Calculated properties

## HgP2(11-20) surface (Cm), film 6.7 angstroms in thickness
DFT (PBEsol) results
work function φ: 4.78 eV

## LiO3(010) surface (Imm2), film 12.4 angstroms in thickness
HISS results
work function φ: 7.09 eV

## MgYAu2(110) surface (P4/mmm), film 9.6 angstroms in thickness
WC results
work function φ: 3.51 eV

## Hf4SbAs2P (P-6m2), (11-20) surface, 5.6 Å film
hybrid DFT (HSE06) results
work function φ: 4.14 eV

## MoPd2Au2(10-10) surface (P-3m1), film 4.8 angstroms in thickness
hybrid DFT (HSE06) results
remark: doubtful
work function φ: 4.76 eV

## Ti5In2Sn (I4/mmm), (100) surface, 10.3 Å film
DFT (LDA) results
work function φ: 4.30 eV

## RhAl8(100) surface (I4/mmm), film 4.2 angstroms in thickness
hybrid DFT (HSE06) results
remark: doubtful
work function φ: 4.30 eV

## TiGa2, (001) film, about 12 Å thick, with In for the outermost Ga
DFT (LDA) results
work function φ: 4.24 eV